formula; system; theory; remark; result
ligand-exchange intermediate for Ir(CH3)3F3(g) + Al(CH3)3(g) → Ir(CH3)4F2(g) + Al(CH3)2F(g); doublet, whose only reacting bonds are the old Al-C and the new Al-F, off the path; ωB97X-D3(BJ); -; "Ir–F distance (bond broken in the reaction) 3.41 angstrom; MBO(Ir–F) for the bond broken during the reaction 0.03; Al–C distance (bond broken in the reaction) 2.36 angstrom; MBO(Al–C) for the bond broken during the reaction 0.45; r(Ir–C) for the bond made in the reaction 4.69 angstrom; Ir-C Mayer bond order (bond formed by the reaction) 0.00"
gas-phase ligand exchange between IrH3F3 and BH3 to form IrH4F2 and BH2F; -; ωB97X-D3(BJ); "a species has a lower, rearranged form; a species is a high-lying quartet, not what would really form"; "length of the first reactant's iridium–fluorine bond undergoing reaction 1.91 angstrom; Ir–F Mayer bond order in the first reactant (reacting bond) 0.81; Hirshfeld charge of Ir in the first reactant 0.54 e"